amorphous SiO$_2$ surface with an OH density of 4.1 nm⁻², reaction O-[C6H15Si]* + HfCp(NMe2)3 → O-Hf(C5H5)(NMe2)2* + [C6H15Si]NMe2 (HfCp(NMe2)3 = (cyclopentadienyl)tris(dimethylamido)hafnium) at a full inhibitor layer of butyl(dimethylamino)dimethylsilane (bound by SiMe2(nBu)(NMe2) + H* → SiC6H15* + C2H7N; 2.1 per nm²), supercell area of 1.45 nm² / rev-vdW-DF2//r2SCAN+rVV10 (remark: not checked against measurements; a higher saddle may lie on the way; from a constrained structure, not a true saddle; one patch of a glass that a learned potential made; the slab has a lower form) / transition-state energy (relative to the separated reactants) 2.44 eV / activation barrier (from the adsorbed state) 3.15 eV